First-principles data

According to r²SCAN+U, BaYNiO4 (space group No. 107) has a lightness (L*) of 41, an a* of -2, a b* value of 2 and a C* (CIELAB color) of 3.
At the r²SCAN level, MgAu4Zn2Sn (space group No. 166) shows a magnitude of e²qQ/h at the Zn site of 15.0 MHz, a highest nuclear quadrupole resonance frequency of zinc of 4.49 MHz, an EFG Vzz (Sn) of 8.16 ×10²¹ V/m² and a quadrupole asymmetry parameter for tin of 0.00.
According to r²SCAN+rVV10, Li3Pb2PaSe6 (space group C2/m) has a number of 6s electrons per lead atom in filled states of 1.9, a mean energy of the filled lead 6s states measured from the valence band edge of -6.85 eV, a number of 6p electrons per lead atom in filled states of 1.6, a number of 6d electrons per protactinium atom in filled states of 2.8, a number of 5f electrons per protactinium atom in filled states of 1.7 and a mean energy of the filled protactinium 5f states measured from the valence band edge of -1.35 eV.
At the r²SCAN with spin–orbit coupling level, Zr6Co5Cu (space group No. 71) shows a magnetocrystalline anisotropy K of 0.015 MJ/m³, a magnetic anisotropy energy (MAE) of 0.0037 meV per magnetic atom and a spin-only saturation magnetization μ₀M_s of 0.25 T.
According to HSE, RbBrF2 (space group R-3m) has a theoretical direct gap Eg^dir of 4.71 eV, a theoretical electronic band gap Eg with SOC included of 4.46 eV and a theoretical smallest same-k valence-to-conduction gap with SOC of 4.55 eV.
At the r²SCAN+U level, BaAgFeF7 (space group No. 9) shows a C46 of 4.6 GPa.
At the r²SCAN+rVV10 level, NiPS (space group No. 60) shows a ⟨V_Bader⟩(Ni) of 12.2 Å3, a ⟨V_Bader⟩(P) of 14.7 Å3 and a ⟨V_Bader⟩(S) of 19.8 Å3.
At the r²SCAN+rVV10 level, Na3CrV2Te6 (space group No. 12) shows a Fermi-level DOS including spin-orbit effects of 0.30 per eV per atom.